Computed values

Ru3RhPt (P3m1) was studied in PET-MAD-S 1.6 (machine-learned potential), where its second-order elastic constant C44 equals 100.0 GPa and its νH equals 0.304.

FeIr2Pd (R-3m) was studied in SevenNet-l3i5 (machine-learned potential), where its second-order elastic constant C44 equals 52.14 GPa, its νH equals 0.354, its aggregate compressional wave velocity VP equals 4.775 km s⁻¹, its transverse acoustic velocity vT in polycrystalline form equals 2.272 km s⁻¹ and its Debye temperature ΘD from the average sound velocity equals 315.9 K.

Within PET-OMAD-S (machine-learned potential), Sc2CuGa3 (P3m1) is found to have a second-order elastic constant C44 of 71.49 GPa, a νH of 0.212, an aggregate compressional wave velocity VP of 5.355 km s⁻¹, a transverse acoustic velocity vT in polycrystalline form of 3.236 km s⁻¹ and a Debye temperature ΘD from the average sound velocity of 416.4 K.

SrPt3Ga2 (P6/mmm) was studied in GGA-PBEsol, where its second-order elastic constant C44 equals 63.64 GPa, its νH equals 0.294, its aggregate compressional wave velocity VP equals 4.370 km s⁻¹, its transverse acoustic velocity vT in polycrystalline form equals 2.362 km s⁻¹ and its Debye temperature ΘD from the average sound velocity equals 299.2 K.

Li6S2Se (I4/mmm) was studied in PET-OMat-S (machine-learned potential), where its second-order elastic constant C44 equals 29.43 GPa, its νH equals 0.192, its aggregate compressional wave velocity VP equals 6.062 km s⁻¹, its transverse acoustic velocity vT in polycrystalline form equals 3.742 km s⁻¹ and its Debye temperature ΘD from the average sound velocity equals 485.1 K.

Rb3K2CuP2 (R-3m) was studied in HISS, where its second-order elastic constant C44 equals 5.17 GPa, its νH equals 0.298, its aggregate compressional wave velocity VP equals 3.281 km s⁻¹, its transverse acoustic velocity vT in polycrystalline form equals 1.759 km s⁻¹ and its Debye temperature ΘD from the average sound velocity equals 186.2 K.

Pt8Al (I4/mmm) was studied in MEAM (force field), where its second-order elastic constant C44 equals 83.02 GPa, its νH equals 0.386, its aggregate compressional wave velocity VP equals 4.362 km s⁻¹, its transverse acoustic velocity vT in polycrystalline form equals 1.881 km s⁻¹ and its Debye temperature ΘD from the average sound velocity equals 257.7 K.

Within PET-OMat-S (machine-learned potential), Pb3CdS2Se2 (R-3m) is found to have a second-order elastic constant C44 of 23.93 GPa, a νH of 0.354, an aggregate compressional wave velocity VP of 3.170 km s⁻¹, a transverse acoustic velocity vT in polycrystalline form of 1.508 km s⁻¹ and a Debye temperature ΘD from the average sound velocity of 168.8 K.

Within MEAM (force field), Ti4Co3 (P63/m) is found to have a second-order elastic constant C44 of 67.63 GPa, a νH of 0.315, an aggregate compressional wave velocity VP of 6.072 km s⁻¹, a transverse acoustic velocity vT in polycrystalline form of 3.155 km s⁻¹ and a Debye temperature ΘD from the average sound velocity of 441.6 K.

Pd5Ag4 (I4/mmm) was studied in PET-MAD-S 1.6 (machine-learned potential), where its second-order elastic constant C44 equals 58.40 GPa, its νH equals 0.350, its aggregate compressional wave velocity VP equals 4.023 km s⁻¹, its transverse acoustic velocity vT in polycrystalline form equals 1.930 km s⁻¹ and its Debye temperature ΘD from the average sound velocity equals 256.6 K.

CaNiCu4 (P-6m2) was studied in PET-OMat-S (machine-learned potential), where its second-order elastic constant C44 equals 52.07 GPa and its νH equals 0.292.

Within GGA-PBEsol, Fr2CuF5 (P4/mmm) (remark: doubtful) is found to have a second-order elastic constant C44 of 14.67 GPa and a νH of 0.306.

Within SevenNet-l3i5 (machine-learned potential), Co5Sb4 (I4/m) is found to have a second-order elastic constant C44 of 36.85 GPa, a highest Γ-point phonon frequency of the simulation cell of 225.0 1/cm, a νH of 0.363, an aggregate compressional wave velocity VP of 3.792 km s⁻¹, a transverse acoustic velocity vT in polycrystalline form of 1.758 km s⁻¹ and a Debye temperature ΘD from the average sound velocity of 229.6 K.

Within HSE, Sr2MnPt3Si4 (P-4m2) (remark: doubtful) is found to have a second-order elastic constant C44 of 64.79 GPa and a νH of 0.312.

Within EAM (force field), TaPt14Cu (P4/mmm) is found to have a second-order elastic constant C44 of 82.66 GPa and a νH of 0.393.

Within PET-OMat-S (machine-learned potential), Sr2Pd3ZnSi4 (P-4m2) is found to have a second-order elastic constant C44 of 44.34 GPa and a νH of 0.319.

Within MACE-MPA-0 (machine-learned potential), Nb2PtAl3 (R-3m) is found to have a second-order elastic constant C44 of 84.28 GPa, a νH of 0.263, an aggregate compressional wave velocity VP of 5.734 km s⁻¹, a transverse acoustic velocity vT in polycrystalline form of 3.253 km s⁻¹ and a Debye temperature ΘD from the average sound velocity of 429.9 K.

Sr2SH2 (P-3m1) was studied in GGA-PBEsol, where its second-order elastic constant C44 equals 31.87 GPa, its νH equals 0.238, its aggregate compressional wave velocity VP equals 4.942 km s⁻¹, its transverse acoustic velocity vT in polycrystalline form equals 2.899 km s⁻¹ and its Debye temperature ΘD from the average sound velocity equals 350.0 K.

Within SevenNet-0 (machine-learned potential), Mn2Fe3Pd3Ni2 (P4mm) (remark: not the ground state; doubtful: it relaxed to a cell whose proportions differ from the given one's by over 8%) is found to have a second-order elastic constant C44 of 71.18 GPa, a νH of 0.319, an aggregate compressional wave velocity VP of 4.708 km s⁻¹, a transverse acoustic velocity vT in polycrystalline form of 2.425 km s⁻¹ and a Debye temperature ΘD from the average sound velocity of 347.2 K.

Within CHGNet 0.3.0 (machine-learned potential), Sr2Ag2NiO2Se2 (I4/mmm) is found to have a second-order elastic constant C44 of 7.03 GPa, a νH of 0.386, an aggregate compressional wave velocity VP of 3.507 km s⁻¹, a transverse acoustic velocity vT in polycrystalline form of 1.514 km s⁻¹ and a Debye temperature ΘD from the average sound velocity of 191.5 K.

Mn5Ni (P-62m) was studied in MEAM (force field), where its second-order elastic constant C44 equals 38.34 GPa, its νH equals 0.356, its aggregate compressional wave velocity VP equals 5.160 km s⁻¹, its transverse acoustic velocity vT in polycrystalline form equals 2.441 km s⁻¹ and its Debye temperature ΘD from the average sound velocity equals 354.8 K.

Within PET-OMAD-S (machine-learned potential), CaYCu2Ge2 (P-3m1) is found to have a second-order elastic constant C44 of 41.95 GPa, a νH of 0.262, an aggregate compressional wave velocity VP of 4.597 km s⁻¹, a transverse acoustic velocity vT in polycrystalline form of 2.611 km s⁻¹ and a Debye temperature ΘD from the average sound velocity of 323.6 K.

Within SevenNet-l3i5+D3(BJ) (machine-learned potential), TaAsO5 (P4/n) is found to have a second-order elastic constant C44 of 51.30 GPa, a νH of 0.173, an aggregate compressional wave velocity VP of 4.827 km s⁻¹, a transverse acoustic velocity vT in polycrystalline form of 3.036 km s⁻¹ and a Debye temperature ΘD from the average sound velocity of 427.5 K.

Within MACE-MPA-0 (machine-learned potential), Zr5TaZn4 (P4/mmm) is found to have a second-order elastic constant C44 of 71.52 GPa and a νH of 0.334.